Formula  Space group  Case  Method  Remark  Result
rhombohedral Ca<sub>4</sub>Zn<sub>2</sub>Al  #166  -  GGA-PBEsol  -  formation energy from the elements -0.1 eV/atom
tetragonal Sr<sub>2</sub>Pd<sub>4</sub>GeBi<sub>3</sub>  #115  neutral Pd vacancy (V<sub>Pd</sub>) (site 2 of 3), 30-atom host supercell, chemical potentials taken from the elemental phases  HSE  doubtful: it includes the strain energy of another functional's geometry  energy of formation 1.1 eV
Mg2RhCoSb2  C2/c  Pb substituting for Sb, 1 in 8  HSE  -  DOS near E<sub>F</sub> (about ±0.4 eV) 0.279 states/eV per atom; spin polarization around the Fermi energy 25.26 %; total spin moment per cell 6.97 Bohr magnetons; highest spin magnetic moment among all atomic sites 1.796 Bohr magnetons
tetragonal CePdGa<sub>6</sub>  #123  Ge-for-Ga substitution (Ge<sub>Ga</sub>) (next to 5 Ga), substitution level 1/24  GGA-PBEsol  -  a-axis lattice constant 4.336 Å; unit-cell parameter c 7.800 Å; ⟨d<sub>NN</sub>⟩ (dopant site, 5-fold coordination) 2.552 Å; volumetric strain based on volume per atom 0.359 %